DFT results

Formula & Symmetry & System & Functional & Result \\
\hline
orthorhombic ordered Hf$_{0.75}$Ti$_{0.25}$O$_2$ & Cmmm, #65 & - & PBEsol & cell length a 7.008 angstrom; b-axis lattice constant 9.932 angstrom; c lattice constant 3.520 angstrom; density ρ 9.643 g/cm³; mean nearest-neighbour distance 2.125 angstrom \\
Fe & Fm-3m & +0.8% biaxial strain in the (001) plane & PET-OMAD-S (machine-learned potential) & energy relative to the unstrained structure 1.878 meV per atom; mean in-plane stress σ$_∥$ (positive = tensile) 3.828 GPa \\